r²SCAN run on SrRuF6 (strontium ruthenium fluoride) [P-1, no. 2] finished: elastic constant (C11) = 79.9 GPa, elastic constant (C12) = 37.8 GPa, elastic constant (C13) = 35.8 GPa, elastic constant (C22) = 87.7 GPa, elastic constant (C23) = 37.1 GPa, elastic constant (C33) = 78.9 GPa